DFT results

- diamond (carbon), Cl_i defect, +1 charge state, 1 × 10²⁰ defects per cm³, excluding phonon scattering by free carriers: HSE06 (partly with r²SCAN force constants) + T-matrix and Boltzmann transport (remark: the same calculation in r2SCAN missed its lab check on dopants that give free carriers; from a small supercell, whose images affect the defect strongly) lattice contribution to the thermal conductivity at 200 K 1070 W m-1 K-1, lattice contribution to the thermal conductivity at 400 K 469 W m-1 K-1, lattice contribution to the thermal conductivity at 600 K 398 W m-1 K-1
- diamond cubic Si (Fd-3m), interstitial Mo, neutral, 1e20 defects/cm³: PBEsol (partly with r²SCAN force constants) + T-matrix and Boltzmann transport (remark: the same calculation in r2SCAN missed its lab check; from a small supercell, whose images affect the defect strongly) lattice contribution to the thermal conductivity at 200 K 84.2 W m-1 K-1, lattice contribution to the thermal conductivity at 400 K 46.7 W m-1 K-1, lattice contribution to the thermal conductivity at 600 K 33.3 W m-1 K-1
- MgO (Fm-3m), Pt on Mg's site, charge +2, no free-carrier scattering, 1e20 defects/cm³: r²SCAN + T-matrix and Boltzmann transport (remark: this method missed its lab check on dopants that give free carriers; the defect's scattering is probably a little low) lattice contribution to the thermal conductivity at 200 K 47.5 W m-1 K-1, lattice contribution to the thermal conductivity at 400 K 28.2 W m-1 K-1, lattice contribution to the thermal conductivity at 600 K 19.3 W m-1 K-1
- zinc-blende GaAs (F-43m), interstitial W, neutral, 1e20 defects/cm³: r²SCAN + T-matrix and Boltzmann transport (remark: this method missed its lab check) lattice contribution to the thermal conductivity at 200 K 23.3 W m-1 K-1, lattice contribution to the thermal conductivity at 400 K 14.4 W m-1 K-1, lattice contribution to the thermal conductivity at 600 K 10.7 W m-1 K-1
- 3C-carborundum, Se_C defect, +2 charge state, 1 × 10²⁰ defects per cm³, excluding phonon scattering by free carriers: PBEsol (partly with r²SCAN force constants) + T-matrix and Boltzmann transport (remark: the same calculation in r2SCAN missed its lab check on dopants that give free carriers; the defect's scattering is probably a little low; may not be converged in the phonon mesh) lattice contribution to the thermal conductivity at 200 K 270 W m-1 K-1, lattice contribution to the thermal conductivity at 400 K 151 W m-1 K-1, lattice contribution to the thermal conductivity at 600 K 108 W m-1 K-1
- wurtzite AlN (P63mc), H on N's site, neutral, H relaxed off the site, like an interstitial beside a vacancy, 1e20 defects/cm³, averaged over directions: PBEsol (partly with r²SCAN force constants) + T-matrix and Boltzmann transport (remark: the same calculation in r2SCAN missed its lab check) lattice contribution to the thermal conductivity at 200 K 176 W m-1 K-1, lattice contribution to the thermal conductivity at 400 K 101 W m-1 K-1, lattice contribution to the thermal conductivity at 600 K 73.0 W m-1 K-1
- wurtzite GaN (P63mc), Fe on Ga's site, charge +1, 4 unpaired electrons, no free-carrier scattering, 1e20 defects/cm³, averaged over directions: r²SCAN + T-matrix and Boltzmann transport (remark: this method missed its lab check on dopants that give free carriers; the defect's scattering is probably a little low; leaves out scattering by the defect's spin or reorientation; sensitive to a small gap between the defect's levels) lattice contribution to the thermal conductivity at 200 K 191 W m-1 K-1, lattice contribution to the thermal conductivity at 400 K 106 W m-1 K-1, lattice contribution to the thermal conductivity at 600 K 75.0 W m-1 K-1
- c-boron monoarsenide, Be_B defect, -1 charge state, 1 × 10²⁰ defects per cm³, excluding phonon scattering by free carriers: r²SCAN + T-matrix and Boltzmann transport (remark: this method missed its lab check on dopants that give free carriers) lattice contribution to the thermal conductivity at 200 K 398 W m-1 K-1, lattice contribution to the thermal conductivity at 400 K 256 W m-1 K-1, lattice contribution to the thermal conductivity at 600 K 192 W m-1 K-1
- β-Ga2O3 (C2/m), In on Ga's site, octahedral Ga site, neutral, 1e20 defects/cm³, averaged over directions: r²SCAN + T-matrix and Boltzmann transport (remark: this method missed its lab check) lattice contribution to the thermal conductivity at 200 K 27.1 W m-1 K-1, lattice contribution to the thermal conductivity at 400 K 12.5 W m-1 K-1, lattice contribution to the thermal conductivity at 600 K 8.20 W m-1 K-1
- wurtzite ZnO (P63mc), Fe on Zn's site, charge +1, 5 unpaired electrons, no free-carrier scattering, 1e20 defects/cm³, averaged over directions: r²SCAN + T-matrix and Boltzmann transport (remark: this method missed its lab check on dopants that give free carriers; the defect's scattering is probably a little low; leaves out scattering by the defect's spin or reorientation) lattice contribution to the thermal conductivity at 200 K 73.7 W m-1 K-1, lattice contribution to the thermal conductivity at 400 K 31.3 W m-1 K-1, lattice contribution to the thermal conductivity at 600 K 19.0 W m-1 K-1
- zinc-blende indium monoarsenide (No. 216), Ga_In defect, electrically neutral, 1x10^20 defects/cc: PBEsol (partly with r²SCAN force constants) + T-matrix and Boltzmann transport (remark: the same calculation in r2SCAN missed its lab check; the host's gap nearly or wholly closes in this functional) lattice contribution to the thermal conductivity at 200 K 26.5 W m-1 K-1, lattice contribution to the thermal conductivity at 400 K 12.2 W m-1 K-1, lattice contribution to the thermal conductivity at 600 K 7.53 W m-1 K-1
- alpha-aluminum(III) oxide, Er_Al defect, isotropic average, with 1e20 neutral defects per cm³: PBEsol (partly with r²SCAN force constants) + T-matrix and Boltzmann transport (remark: the same calculation in r2SCAN missed its lab check; may not be converged in the phonon mesh) lattice contribution to the thermal conductivity at 200 K 36.9 W m-1 K-1, lattice contribution to the thermal conductivity at 400 K 18.8 W m-1 K-1, lattice contribution to the thermal conductivity at 600 K 13.1 W m-1 K-1